Calculated properties

Formula, Case, Method, Remark, "E_seg, 9th → 2nd layer (negative if favorable) [eV]", "Energy change on moving the atom from the ninth to the third layer, between dimer rows [eV]", "E_seg(9→3), site below a dimer row, negative = favourable [eV]", "E_seg, 9th → 4th layer, between dimer rows (negative if favorable) [eV]", "Segregation energy from layer 9 to layer 6, negative if favorable [eV]"
clean Si(001)-(2×1) with its surface layer replaced by Ge, "neutral In atom on Si's site, 2.36 nm² surface cell", RPBE//r²SCAN+rVV10, r2SCAN+rVV10 missed its lab check; may include the trapping of the dopant's carrier, -1.00, -0.55, -0.64, -0.42, -0.08